Simulation summary

Q: What does DFT (PBEsol) give for Y substituting for Sn in MnSn2 (space group I4/mcm) (1 in 16) (remark: doubtful)?
A: The substitution energy is -0.72 eV.

Q: What does r2SCAN meta-GGA give for a neutral Au vacancy in Ca3Au2AgIn3 (space group P31m) (27-atom cell)?
A: The density of states within about 0.4 eV of the Fermi level is 0.499 states/eV per atom.

Q: What does r2SCAN meta-GGA give for a neutral Vac_Te center (next to 3 Ni and 1 Ti) in Ni₂TiTe₃ (space group P2₁/m) (pure-element reservoirs, 24-atom supercell) (remark: doubtful: it includes the strain energy of another functional's geometry)?
A: The defect formation energy is 2.71 eV.

Q: What does r2SCAN+rVV10 give for vanadium incorporated on the As sublattice (site 3 of 4) in AsS₂ (space group P2₁) (1 out of 8)?
A: The lattice constant a is 7.074 Å, the lattice constant b is 10.16 Å, the lattice constant c is 7.594 Å, the mean distance from the doped site to its 3 nearest neighbours is 2.380 Å and the change in volume per atom is -3.925 %.

Task: estimate the rVV10 result for a sheet of HfZr3S8 (space group P2/m) (1 layer).
Answer: energy of formation -1.61 eV per atom

Q: What does r2SCAN meta-GGA give for the (11-20) surface of MnNiF6 (space group R-3) (9.9 Å film)?
A: The largest spin moment on one atom is 2.829 μB.

Task: estimate the WC result for a B_C center in InZr₆C (space group R3̄) (1 out of 4) (remark: doubtful: the average over energy may be far from the value at the Fermi level itself, and can even change the other way).
Answer: density of states within about 0.4 eV of the Fermi level 1.018 states/eV per atom

Q: What does HSE06 hybrid DFT give for BiInCsH (space group P3m1)?
A: The energy of formation is -0.30 eV per atom.